AgCu6Ge (#187) by DFT (r2SCAN) -> density of states within about 0.2 eV of the Fermi level 0.280 states/eV per atom
hexagonal C40 titanium disilicide, under 3 GPa by DFT-PBEsol -> density of states within about 0.2 eV of the Fermi level 0.392 states/eV per atom
Ca3CuN2O (#123) by r²SCAN+D3(BJ) -> density of states within about 0.2 eV of the Fermi level 0.531 states/eV per atom
Y3Rh2PtIn3 (#189) by r²SCAN-L (remark: doubtful) -> density of states within about 0.2 eV of the Fermi level 0.621 states/eV per atom
Ni3Te4 (#166) by DFT-PBEsol -> density of states within about 0.2 eV of the Fermi level 0.689 states/eV per atom, shear modulus (Hill average) 23.27 GPa, Young's modulus (Hill average) 63.64 GPa, Poisson's ratio (Hill average) 0.367, longitudinal speed of sound in a polycrystal 3.654 km/s, transverse speed of sound in a polycrystal 1.672 km/s
VSn (#191) by DFT (r2SCAN) -> density of states within about 0.2 eV of the Fermi level 0.752 states/eV per atom
scandium disilicide (#63), +1.5% shear deformation between [010] and [100] by HSEsol -> density of states within about 0.2 eV of the Fermi level 0.289 states/eV per atom, energy relative to the unstrained cell 1.134 meV/atom, shear stress 1.454 GPa
Fe2Li6CuAg (#8) by DFT (r2SCAN) -> density of states within about 0.2 eV of the Fermi level 0.454 states/eV per atom, spin polarisation near the Fermi level -41.39 %, largest spin moment on one atom 2.877 μB
Co2AgCuAl6 (#156) by DFT (LDA) -> density of states within about 0.2 eV of the Fermi level 0.358 states/eV per atom
CoFe (R-3m) by optB86b-vdW+SOC -> density of states within about 0.2 eV of the Fermi level 1.362 states/eV per atom, largest spin moment on one atom 2.289 μB, largest orbital moment on one atom, in size 0.080 μB [measured: CoFe (ordered CsCl type, Pm-3m): ordered moment = 3.05 μB (for Fe, approximate)]
ScNiCr2O6 (#146), uniaxially strained by -3.6% along [11-20], zero transverse strain by DFT-PBEsol -> density of states within about 0.2 eV of the Fermi level 0.466 states/eV per atom, spin polarisation near the Fermi level 99.91 %, largest spin moment on one atom 2.394 μB, energy relative to the unstrained cell 14.62 meV/atom, uniaxial stress, positive in tension -13.16 GPa
Sr2PtCoSi2 (P-4m2), +0.8% biaxial strain in the (001) plane by DFT (r2SCAN) -> density of states within about 0.2 eV of the Fermi level 0.526 states/eV per atom, energy relative to the unstrained cell 1.216 meV/atom, mean in-plane stress, positive in tension 0.751 GPa
TaMnIrNi (Pmmm) by DFT-PBEsol -> density of states within about 0.2 eV of the Fermi level 0.862 states/eV per atom, mean Fermi velocity 3.230 10⁵ m/s, spin polarisation near the Fermi level 7.31 %, largest spin moment on one atom 1.947 μB, orbital moment of the most magnetic element 0.019 μB
ScHf2VC4 (#10), -4.5% (010) biaxial strain by mBEEF -> density of states within about 0.2 eV of the Fermi level 0.175 states/eV per atom
BaCu4P2 (#166), -3% (0001) biaxial strain by DFT (LDA) -> density of states within about 0.2 eV of the Fermi level 0.307 states/eV per atom
tantalum diphosphide (#191) by SCAN -> density of states within about 0.2 eV of the Fermi level 0.590 states/eV per atom, mean Fermi velocity 7.442 10⁵ m/s